Simulation summary

When CaGa$_6$Al$_2$ (No. 71) is calculated with r2SCAN, the plasma frequency is 5.43 eV, the rms Fermi velocity is 8.66 ×10⁵ m/s, the resistivity times mean free path is 15.4 ×10⁻¹⁶ Ω m², the lowest plasma frequency is 4.59 eV, the highest plasma frequency is 6.11 eV and the resistivity times mean free path along best axis is 12.7 ×10⁻¹⁶ Ω m².
When Ba$_3$Mg$_4$Ag$_4$ (No. 71) is calculated with r2SCAN, the plasma frequency is 3.03 eV, the rms Fermi velocity is 4.30 ×10⁵ m/s, the resistivity times mean free path is 24.8 ×10⁻¹⁶ Ω m², the lowest plasma frequency is 2.34 eV, the highest plasma frequency is 3.49 eV and the resistivity times mean free path along best axis is 19.5 ×10⁻¹⁶ Ω m².
When Y3MgRhPt2Zn2 (Amm2) is calculated with r2SCAN, the plasma frequency is 3.24 eV, the rms Fermi velocity is 4.00 ×10⁵ m/s, the resistivity times mean free path is 20.1 ×10⁻¹⁶ Ω m², the lowest plasma frequency is 2.80 eV, the highest plasma frequency is 3.87 eV and the resistivity times mean free path along best axis is 13.3 ×10⁻¹⁶ Ω m².
When Cu$_5$Ag$_3$ (No. 123) is calculated with r2SCAN, the plasma frequency is 8.59 eV, the rms Fermi velocity is 11.7 ×10⁵ m/s, the resistivity times mean free path is 7.95 ×10⁻¹⁶ Ω m², the lowest plasma frequency is 8.31 eV, the highest plasma frequency is 8.73 eV and the resistivity times mean free path along best axis is 7.51 ×10⁻¹⁶ Ω m².